- Hf2ZrNi(110) surface (space group P4/mmm), 6.7 Å film: DFT (LDA) work function 4.05 eV
- Ta2Co (space group I4/mcm), Ni_Co, 1 in 8: DFT (r2SCAN) cell length a 6.093 Å, cell parameter along the c axis 4.949 Å, average distance from the dopant site to its 10 nearest neighbors 2.584 Å, ΔV_atom/V_atom 0.120 %